With r2SCAN, we obtain for Ge2SSnTe2 [#44] a formation energy from the elements of -0.10 eV atom⁻¹.
Calculations on NNbTi3 [#221] (on the lattice of Hf3NbN) with MS0 yield a density of electronic states g(E) within roughly 0.2 eV on either side of the Fermi level of 0.672 states/eV per atom.
Calculations on Li2Na2O2S2Ti [#12] with HSE06 yield an atomic volume of 13.8 Å3/atom.
Calculations on Al4CoRh2 [#123] with r2SCAN yield a bulk modulus of 170 GPa.
With LDA, we obtain for MgS3Te3Zn5 [#156] (+1.5% uniaxial strain along [11-20]) (remark: doubtful: the gap is so narrow that the bands may be inverted) an average electron effective mass of 0.11 m_e.
With LDA, we obtain for AgCu3S2 [#166] a theoretical E_g of 0.00 eV.
Calculations on Sb2U [#205] with PBEsol yield a lowest Γ-point phonon frequency excluding acoustic modes (imaginary reported as negative) of -27.02 cm^-1.
With HSE06, we obtain for I2PbSeSr4 [#10] a theoretical minimum direct band gap of 0.321 eV.